* free-standing (001) slab of nonpolar orthorhombic (Pbcn) Hf0.5Zr0.5O2 with 8 cation layers, indexed on a 5.0 × 5.7 × 5.2 Å cell, Hf and Zr in alternate planes, bare: r²SCAN+rVV10 (remark: not checked against measurements) vertical distance from cation layer 1 to cation layer 2, counted from the surface and averaged over the upper and lower faces 2.567 Å, vertical distance from cation layer 2 to cation layer 3, counted from the surface and averaged over the upper and lower faces 2.636 Å, vertical distance from cation layer 3 to cation layer 4, counted from the surface and averaged over the upper and lower faces 2.585 Å, vertical distance from cation layer 4 to cation layer 5, counted from the surface and averaged over the upper and lower faces 2.620 Å
* slab model of the monoclinic ZrO2 (-111) surface (P21/c, free-standing, 5 cation layers), with 1 HF taken up on each face per 44 Å² cell: r²SCAN+rVV10 (remark: not checked against measurements) vertical distance from cation layer 1 to cation layer 2, counted from the surface and averaged over the upper and lower faces 3.135 Å, vertical distance from cation layer 2 to cation layer 3, counted from the surface and averaged over the upper and lower faces 3.156 Å
* isolated ZnO(10-10) slab of 6 cation planes built from the P6_3mc wurtzite phase, 2×1 cell, with 2 × (O replaced by NH) on each face per 34 Å² cell: r²SCAN+rVV10 (remark: not checked against measurements) vertical distance from cation layer 1 to cation layer 2, counted from the surface and averaged over the upper and lower faces 2.721 Å, vertical distance from cation layer 2 to cation layer 3, counted from the surface and averaged over the upper and lower faces 2.784 Å, vertical distance from cation layer 3 to cation layer 4, counted from the surface and averaged over the upper and lower faces 2.788 Å
* T-phase (P42/nmc) HfO2 (101) film with 5 layers of metal ions and vacuum on both sides, indexed on a 3.6 × 3.6 × 5.2 Å cell, at -1.5% biaxial strain, bare: r²SCAN+rVV10 (remark: not checked against measurements) vertical distance from cation layer 1 to cation layer 2, counted from the surface and averaged over the upper and lower faces 2.921 Å, vertical distance from cation layer 2 to cation layer 3, counted from the surface and averaged over the upper and lower faces 2.977 Å
* free-standing (110)-cut membrane of rutile-structured TiO2 (P42/mnm) comprising 4 cationic layers, 2×1 cell, with 2 NH3 taken up on each face per 38 Å² cell: r²SCAN+rVV10 (remark: not checked against measurements) vertical distance from cation layer 1 to cation layer 2, counted from the surface and averaged over the upper and lower faces 3.243 Å, vertical distance from cation layer 2 to cation layer 3, counted from the surface and averaged over the upper and lower faces 3.314 Å
* free-standing (101)-cut membrane of rutile-structured GeO2 (P42/mnm) comprising 6 cationic layers, 2×1 cell, with 5 H2O taken up on each face per 46 Å² cell: r²SCAN+rVV10 (remark: not checked against measurements) vertical distance from cation layer 1 to cation layer 2, counted from the surface and averaged over the upper and lower faces 2.420 Å, vertical distance from cation layer 2 to cation layer 3, counted from the surface and averaged over the upper and lower faces 2.405 Å, vertical distance from cation layer 3 to cation layer 4, counted from the surface and averaged over the upper and lower faces 2.408 Å